Computed values

Ba2V3HP6O22 (P-1)
functional: r²SCAN+U
Curie transition temperature: 5.2 K
MFA critical temperature Tc: 7.8 K
θCW: 7.5 K
bandwidth of spin-wave excitations: 3.4 meV
spin-wave stiffness: 7.2 meV Å²
micromagnetic exchange stiffness: 0.04 pJ/m

Ag1 Cr1 S2 Se2 Sn1 (Imm2)
functional: r²SCAN
Neel temperature: 92 K
MFA critical temperature Tc: 141 K
θCW: 30 K
bandwidth of spin-wave excitations: 39 meV
maximum magnon velocity v_max: 7.7 km s⁻¹
minimum spin-wave velocity: 5.6 km s⁻¹

Cu2 Ga3 Zr1 (Cmmm)
functional: r²SCAN
electric field gradient Vzz at Zr: -2.54 ×10²¹ V/m²
Zr quadrupolar asymmetry parameter ηQ: 0.43
unsigned quadrupole coupling constant (QCC) of Zr: 10.8 MHz
position of the highest-frequency peak in the zirconium NQR spectrum: 3.14 MHz
electric field gradient Vzz at Cu: 2.44 ×10²¹ V/m²
Cu quadrupolar asymmetry parameter ηQ: 0.02

Cu1 Ni1 Pt2 (P4/mmm)
functional: r²SCAN
unsigned quadrupole coupling constant (QCC) of Cu: 3.25 MHz
position of the highest-frequency peak in the copper NQR spectrum: 1.62 MHz